First-principles data

When a surface Co atom (bonded to 9 Co, and to 2 C of the adsorbate; 0.3 Å above the adsorbate-free surface's top heavy atom) beside intact adsorbed CoCp(CO)2 on pristine Co(0001) (coverage 1.19 × 10¹⁴ cm⁻²) is calculated with r²SCAN+rVV10, the shortest Co–Co bond length is 2.50 angstrom, the largest bond length d(Co–Co) is 2.64 angstrom, the closest Co–C contact distance to the adsorbate is 2.02 angstrom and the length of the longest cobalt–carbon bond to the adsorbed species is 2.05 angstrom.